Simulation summary

With r²SCAN, we obtain for UFe2Ge2 (I4/mmm) a Bader volume averaged over U sites of 21.2 Å^3, a Bader volume averaged over Fe sites of 13.4 Å^3 and a Bader volume averaged over Ge sites of 18.5 Å^3.
Calculations on BaScGe (P4/nmm, no. 129) with r²SCAN yield a Bader volume averaged over Ba sites of 33.1 Å^3, a Bader volume averaged over Sc sites of 13.8 Å^3 and a Bader volume averaged over Ge sites of 42.2 Å^3.
Calculations on C4H4N4O8 (P-1) with r2SCAN+rVV10 yield a Bader volume averaged over C sites of 7.1 Å^3, a Bader volume averaged over H sites of 5.1 Å^3, a Bader volume averaged over O sites of 15.5 Å^3 and a Bader volume averaged over N sites of 6.4 Å^3.
With r2SCAN+rVV10, we obtain for Fr$_{2}$AgPS$_{4}$ (P$\bar{1}$, no. 2) a Bader volume averaged over Fr sites of 41.5 Å^3, a Bader volume averaged over Ag sites of 22.1 Å^3, a Bader volume averaged over P sites of 10.4 Å^3 and a Bader volume averaged over S sites of 30.8 Å^3.
Calculations on WFeP (P2$_{1}$/m, no. 11) with r²SCAN yield a Bader volume averaged over W sites of 13.3 Å^3, a Bader volume averaged over Fe sites of 9.6 Å^3 and a Bader volume averaged over P sites of 13.0 Å^3.
With r2SCAN+rVV10, we obtain for hexagonal ZnIn$_{2}$S$_{4}$ (P$\bar{3}$m1, no. 164) a Bader volume averaged over Zn sites of 12.6 Å^3, a Bader volume averaged over In sites of 17.2 Å^3 and a Bader volume averaged over S sites of 28.7 Å^3.
Calculations on AmTa$_{4}$O$_{11}$ (P6$_{3}$22, no. 182) with r²SCAN yield a Bader volume averaged over Am sites of 20.3 Å^3, a Bader volume averaged over Ta sites of 9.1 Å^3 and a Bader volume averaged over O sites of 13.4 Å^3.
With r²SCAN, we obtain for ScHfPd$_{2}$ (Fm$\bar{3}$m, no. 225) a Bader volume averaged over Sc sites of 10.6 Å^3, a Bader volume averaged over Hf sites of 14.6 Å^3 and a Bader volume averaged over Pd sites of 23.4 Å^3.
Calculations on Sc$_{4}$NiRu$_{2}$Zn (R$\bar{3}$m, no. 166) with r²SCAN yield a Bader volume averaged over Sc sites of 10.6 Å^3, a Bader volume averaged over Ni sites of 19.1 Å^3, a Bader volume averaged over Ru sites of 25.9 Å^3 and a Bader volume averaged over Zn sites of 18.8 Å^3.
Calculations on Ag$_{2}$In$_{4}$Ga (C2/m, no. 12) with r²SCAN yield a Bader volume averaged over Ag sites of 20.3 Å^3, a Bader volume averaged over In sites of 24.4 Å^3 and a Bader volume averaged over Ga sites of 20.5 Å^3.
With r²SCAN, we obtain for Sr$_{2}$RhAgN (P4/mmm, no. 123) a Bader volume averaged over Sr sites of 19.1 Å^3, a Bader volume averaged over Rh sites of 26.2 Å^3, a Bader volume averaged over Ag sites of 33.5 Å^3 and a Bader volume averaged over N sites of 13.3 Å^3.
Calculations on BaAg2AuIn (Imm2) with r²SCAN yield a Bader volume averaged over Ba sites of 27.2 Å^3, a Bader volume averaged over Ag sites of 23.8 Å^3, a Bader volume averaged over Au sites of 28.4 Å^3 and a Bader volume averaged over In sites of 23.9 Å^3.
With r²SCAN, we obtain for TbMn2Si2 (I4/mmm) a Bader volume averaged over Tb sites of 16.6 Å^3, a Bader volume averaged over Mn sites of 13.5 Å^3 and a Bader volume averaged over Si sites of 19.7 Å^3.
With r²SCAN, we obtain for Na$_{3}$Al$_{2}$As$_{3}$ (Cmcm, no. 63) a Bader volume averaged over Na sites of 10.7 Å^3, a Bader volume averaged over Al sites of 7.5 Å^3 and a Bader volume averaged over As sites of 46.6 Å^3.
Calculations on Mg$_{5}$Ag$_{4}$ (P6$_{3}$/mcm, no. 193) with r²SCAN yield a Bader volume averaged over Mg sites of 6.8 Å^3 and a Bader volume averaged over Ag sites of 33.6 Å^3.
With r²SCAN, we obtain for FeNiPt$_{6}$ (P4/mmm, no. 123) a Bader volume averaged over Fe sites of 9.3 Å^3, a Bader volume averaged over Ni sites of 10.1 Å^3 and a Bader volume averaged over Pt sites of 16.1 Å^3.
Calculations on Na$_{2}$BeH$_{4}$ (Pnma, no. 62) with r²SCAN yield a Bader volume averaged over Na sites of 9.3 Å^3, a Bader volume averaged over Be sites of 2.1 Å^3 and a Bader volume averaged over H sites of 13.0 Å^3.
Calculations on WB$_{2}$ (Pmmn, no. 59) with r²SCAN yield a Bader volume averaged over W sites of 12.9 Å^3 and a Bader volume averaged over B sites of 7.9 Å^3.
Calculations on TaNbC (C2/m, no. 12) with r²SCAN yield a Bader volume averaged over Ta sites of 15.9 Å^3, a Bader volume averaged over Nb sites of 14.8 Å^3 and a Bader volume averaged over C sites of 11.2 Å^3.
Calculations on Cu$_{2}$BeSiS$_{4}$ (I$\bar{4}$2m, no. 121) with r²SCAN yield a Bader volume averaged over Cu sites of 13.2 Å^3, a Bader volume averaged over Be sites of 2.1 Å^3, a Bader volume averaged over Si sites of 6.2 Å^3 and a Bader volume averaged over S sites of 24.5 Å^3.
With r²SCAN, we obtain for Co$_{2}$Ni$_{6}$Rh (C2/m, no. 12) a Bader volume averaged over Co sites of 10.3 Å^3, a Bader volume averaged over Ni sites of 10.7 Å^3 and a Bader volume averaged over Rh sites of 14.4 Å^3.
With r2SCAN+rVV10, we obtain for MnNb$_{3}$Se$_{8}$ (P$\bar{6}$m2, no. 187) a Bader volume averaged over Mn sites of 10.7 Å^3, a Bader volume averaged over Nb sites of 13.9 Å^3 and a Bader volume averaged over Se sites of 26.4 Å^3.
Calculations on C$_{5}$H$_{5}$BrN$_{2}$ (P2$_{1}$/c, no. 14) with r2SCAN+rVV10 yield a Bader volume averaged over C sites of 9.6 Å^3, a Bader volume averaged over H sites of 5.1 Å^3, a Bader volume averaged over N sites of 16.6 Å^3 and a Bader volume averaged over Br sites of 33.4 Å^3.
Calculations on Y$_{2}$Rh$_{5}$SnSi$_{2}$ (P4/mbm, no. 127) with r²SCAN yield a Bader volume averaged over Y sites of 13.9 Å^3, a Bader volume averaged over Rh sites of 19.5 Å^3, a Bader volume averaged over Sn sites of 19.3 Å^3 and a Bader volume averaged over Si sites of 11.1 Å^3.
With r2SCAN+rVV10, we obtain for ZnPo (F-43m) a Bader volume averaged over Zn sites of 18.8 Å^3 and a Bader volume averaged over Po sites of 43.3 Å^3.
With r²SCAN, we obtain for Ni$_{3}$Pt$_{4}$Al (I4/mmm, no. 139) a Bader volume averaged over Ni sites of 10.2 Å^3, a Bader volume averaged over Pt sites of 17.9 Å^3 and a Bader volume averaged over Al sites of 4.7 Å^3.
With r2SCAN+rVV10, we obtain for KHgPS$_{4}$ (P2$_{1}$/m, no. 11) a Bader volume averaged over K sites of 21.8 Å^3, a Bader volume averaged over Hg sites of 21.4 Å^3, a Bader volume averaged over P sites of 9.8 Å^3 and a Bader volume averaged over S sites of 29.6 Å^3.
Calculations on Nb$_{5}$In (Cmmm, no. 65) with r²SCAN yield a Bader volume averaged over Nb sites of 18.0 Å^3 and a Bader volume averaged over In sites of 21.1 Å^3.
Calculations on Y2MnGe2 (C2/m) with r²SCAN yield a Bader volume averaged over Y sites of 17.1 Å^3, a Bader volume averaged over Mn sites of 17.0 Å^3 and a Bader volume averaged over Ge sites of 27.1 Å^3.
Calculations on BaNiO2 (Cmcm) with r2SCAN+U yield a Bader volume averaged over Ba sites of 24.0 Å^3, a Bader volume averaged over Ni sites of 12.3 Å^3 and a Bader volume averaged over O sites of 13.2 Å^3.
Calculations on Y$_{2}$ScMgO (P4/mmm, no. 123) with r²SCAN yield a Bader volume averaged over Y sites of 21.8 Å^3, a Bader volume averaged over Sc sites of 26.6 Å^3, a Bader volume averaged over Mg sites of 21.9 Å^3 and a Bader volume averaged over O sites of 13.4 Å^3.
With r²SCAN, we obtain for Tm3B5O12 (Pmna) a Bader volume averaged over Tm sites of 11.7 Å^3, a Bader volume averaged over B sites of 1.2 Å^3 and a Bader volume averaged over O sites of 11.7 Å^3.